{"formula": "cubic MgCo6GaC2", "sg": "Fm-3m, cubic", "xc": "PBEsol+DMFT", "largest persistent d-electron local moment in the paramagnet [μB]": 0.326, "max. instantaneous d moment [μB]": 1.443}
{"formula": "tetragonal ZrAg2In", "sg": "P4mm, tetragonal", "case": "Zr_Ag^{×} center (12-fold site), cell size N_atoms = 32", "xc": "r2SCAN+SOC", "near-Fermi-level density of states (DOS, window half-width ≈ 0.4 eV) [states/eV per atom]": 0.592}
{"formula": "Zr3S5Se", "sg": "P1", "case": "I substituting for Se, 1 in 4", "xc": "r2SCAN+D3(BJ)", "a [Å]": 3.691, "cell length b [Å]": 6.009, "unit-cell edge length c [Å]": 9.754, "mean distance between the dopant and its 3 nearest neighbours [Å]": 2.990, "volume change per atom [%]": 1.423}
{"formula": "tetragonal CaNiCuSi2", "sg": "I-4m2, tetragonal", "case": "Va_Ni^{×} center, cell size N_atoms = 25", "xc": "vdW-DF3-opt1", "near-Fermi-level density of states (DOS, window half-width ≈ 0.4 eV) [states/eV per atom]": 0.475}
{"formula": "monoclinic In7AsSb6", "sg": "Cm, monoclinic", "case": "Sn_In center (site 7 of 7), sublattice concentration 1/21", "xc": "HISS", "near-Fermi-level density of states (DOS, window half-width ≈ 0.4 eV) [states/eV per atom]": 0.100}
{"formula": "PdTl2", "sg": "I4/mcm", "case": "Li substituting for Pd, 1 in 8", "xc": "hybrid DFT (HSE06)", "near-Fermi-level density of states (DOS, window half-width ≈ 0.4 eV) [states/eV per atom]": 0.345}
{"formula": "rhombohedral Hf3Zr3TaN8", "sg": "R-3m, rhombohedral", "case": "Ta_Hf^{×} center, cell size N_atoms = 30", "xc": "DFT (r2SCAN)", "average outward relaxation of the first-neighbor shell around the defect [Å]": -0.025, "maximum change in position of a host atom [Å]": 0.041}
{"formula": "CaCu2Al2", "sg": "P4/nmm", "case": "neutral N interstitial, 30-atom cell", "xc": "DFT (r2SCAN)", "near-Fermi-level density of states (DOS, window half-width ≈ 0.4 eV) [states/eV per atom]": 0.404}
{"formula": "monoclinic Ga12Al4AsN13P2", "sg": "Pm, monoclinic", "case": "near configuration", "xc": "TM", "near-Fermi-level density of states (DOS, window half-width ≈ 0.4 eV) [states/eV per atom]": 0.047}
{"formula": "tetragonal TiNb4C4", "sg": "I4/m, tetragonal", "xc": "r2SCAN+SOC", "atomic volume [Å³/atom]": 12.3}
{"formula": "orthorhombic Sc2Se2Te", "sg": "Immm, orthorhombic", "xc": "DFT (r2SCAN)", "electron effective mass m* [m_e]": 0.59}
{"formula": "tetragonal Pt3Al", "sg": "P4/mbm, tetragonal", "xc": "MVS", "near-Fermi-level density of states (DOS, window half-width ≈ 0.4 eV) [states/eV per atom]": 0.502}
{"formula": "hexagonal NbMo3S4Se4", "sg": "P-6m2, hexagonal", "case": "Cl_Se center (next to 3 Nb), sublattice concentration 1/16", "xc": "optB88-vdW", "near-Fermi-level density of states (DOS, window half-width ≈ 0.4 eV) [states/eV per atom]": 0.181}
{"formula": "La3ZnO", "sg": "Imma", "xc": "r2SCAN+rVV10", "near-Fermi-level density of states (DOS, window half-width ≈ 0.4 eV) [states/eV per atom]": 0.668}
{"formula": "Rh5Ge2Si", "sg": "Pbam", "case": "(100) surface, 5.4 Å film", "xc": "DFT-PBEsol", "E_surf [J/m2]": 1.95}
{"formula": "hexagonal La5Pb3S", "sg": "P63/mcm, hexagonal", "case": "H_i^{×} center, cell size N_atoms = 36", "xc": "hybrid DFT (HSE06)", "near-Fermi-level density of states (DOS, window half-width ≈ 0.4 eV) [states/eV per atom]": 0.468}
{"formula": "orthorhombic CrWB8", "sg": "Pmmm, orthorhombic", "xc": "RPA@r2SCAN", "ΔH_mix relative to CrB4 (Pnnm) and WB4 (Pnnm) [meV/atom]": 14.68}
{"formula": "copper(II) orthovanadate", "case": "(001) film, ~12 Å thick", "xc": "DFT-PBEsol", "a [Å]": 5.101, "cell length b [Å]": 5.309, "mean NN distance [Å]": 1.755, "thickness excluding van der Waals radii [Å]": 10.58}
{"formula": "monoclinic CsVS2 (001)", "sg": "C2/c, monoclinic", "case": "film thickness 10.3 Å", "xc": "hybrid DFT (HSE06)", "maximum spin magnetic moment on a single atom [μB]": 2.105}
{"formula": "rhombohedral Cd3ZnSTe3 (11-20)", "sg": "R3m, rhombohedral", "case": "film thickness 11.0 Å", "xc": "hybrid DFT (HSE06)", "ionization potential (IP) [eV]": 5.84}
{"formula": "Ag3Al7", "sg": "C2/m", "xc": "EAM (force field)", "atomic volume [Å³/atom]": 16.6}
{"formula": "cubic Ti2MoPd (110)", "sg": "Fm-3m, cubic", "case": "film thickness 4.4 Å", "xc": "hybrid DFT (HSE06)", "calculated Eg [eV]": 0.00}
{"formula": "trigonal VHfTaC3", "sg": "P3m1, trigonal", "case": "Va_Hf^{×} center (site 1 of 2), cell size N_atoms = 48", "xc": "hybrid DFT (HSE06)", "near-Fermi-level density of states (DOS, window half-width ≈ 0.4 eV) [states/eV per atom]": 0.199}
{"formula": "monoclinic SnPb5S3TeSe2", "sg": "Cm, monoclinic", "xc": "hybrid DFT (HSE06)", "remark": "doubtful: it includes the strain energy of another functional's geometry", "ΔH_mix relative to SnPb5S3Te3 (Cm) and SnPb5S3Se3 (Cm) [meV/atom]": 1.258}
{"formula": "rhombohedral CaPS3", "sg": "R-3, rhombohedral", "case": "sheet, 4L", "xc": "HSE06+D3", "mean NN distance [Å]": 2.184, "thickness excluding van der Waals radii [Å]": 23.29, "average layer-to-layer distance [Å]": 6.652}
{"formula": "cubic TaCo4Ag", "sg": "F-43m, cubic", "xc": "PBEsol+DMFT", "largest persistent d-electron local moment in the paramagnet [μB]": 0.476, "max. instantaneous d moment [μB]": 1.515}
{"formula": "monoclinic In4S2Se3Te", "sg": "Pm, monoclinic", "xc": "r2SCAN+D3(BJ)", "remark": "doubtful: the gap is so narrow that the bands may be inverted", "electron effective mass m* [m_e]": 0.31}
{"formula": "monoclinic Mo2P3As", "sg": "Cm, monoclinic", "xc": "PET-OMAD-S (machine-learned potential)", "atomic volume [Å³/atom]": 14.9}
{"formula": "AuZn2Ga", "case": "(110) film, about 7 Å thick", "xc": "DFT-PBEsol", "near-Fermi-level density of states (DOS, window half-width ≈ 0.2 eV) [states/eV per atom]": 0.269}
{"formula": "orthorhombic Mg2Ag2BiSb", "sg": "Imma, orthorhombic", "xc": "MACE-MPA-0 (machine-learned potential)", "elastic Debye temperature θD [K]": 153.7}
{"formula": "tetragonal V5RuSi2", "sg": "P-4m2, tetragonal", "case": "Va_V^{×} center (site 2 of 2), 32-atom supercell, elemental reference states", "xc": "hybrid DFT (HSE06)", "remark": "doubtful: it includes the strain energy of another functional's geometry", "formation enthalpy [eV]": 3.49}
{"formula": "hexagonal TaIrCo", "sg": "P63/mmc, hexagonal", "case": "Nb_Ta center, 16.7% Nb substitution", "xc": "DFT-PBEsol", "near-Fermi-level density of states (DOS, window half-width ≈ 0.4 eV) [states/eV per atom]": 0.675}